{"formula": "wurtzite aluminum nitride", "sg": "P63mc", "case": "+1% biaxial strain in the (0001) plane", "xc": "DFT (PBEsol)", "out-of-plane strain normal to (0001) [%]": -0.611}